First-principles data

At the rev-vdW-DF2 level, a single Sc-for-Ir substitution 4.4 Å under the mixed Al–Ir termination of IrAl(110) shows a height of Sc above the clean surface's top atoms of -4.29 Å, a displacement of Sc from the lattice site of 0.13 Å, a distance from Sc to the nearest Al of 2.73 Å, a distance from Sc to the nearest Ir of 2.84 Å, a Bader charge of Sc of 1.31 e and a largest displacement of a host atom of 0.22 Å.
At the rev-vdW-DF2 level, Sc in place of one Ti atom in the top plane of the Ti(0001) surface (remark: magnetic, but relaxed without spin) shows a height of Sc above the clean surface's top atoms of 0.59 Å, a displacement of Sc from the lattice site of 0.59 Å, a distance from Sc to the nearest Ti of 3.01 Å, a Bader charge of Sc of 0.73 e and a largest displacement of a host atom of 0.09 Å.
According to rev-vdW-DF2, Sc-doped Pd(100) (one substitutional dopant, site 3.9 Å below the surface) has a height of Sc above the clean surface's top atoms of -3.85 Å, a displacement of Sc from the lattice site of 0.03 Å, a distance from Sc to the nearest Pd of 2.75 Å, a Bader charge of Sc of 1.53 e and a largest displacement of a host atom of 0.07 Å.
At the rev-vdW-DF2 level, Sc in place of one Pt atom in the top plane of the Pt(111) surface shows a height of Sc above the clean surface's top atoms of 0.13 Å, a displacement of Sc from the lattice site of 0.13 Å, a distance from Sc to the nearest Pt of 2.79 Å, a Bader charge of Sc of 1.61 e and a largest displacement of a host atom of 0.07 Å.
According to rev-vdW-DF2, a single substitutional Sc impurity in the surface plane of Nb(110) has a height of Sc above the clean surface's top atoms of 0.33 Å, a displacement of Sc from the lattice site of 0.33 Å, a distance from Sc to the nearest Nb of 2.99 Å, a Bader charge of Sc of 1.02 e and a largest displacement of a host atom of 0.13 Å.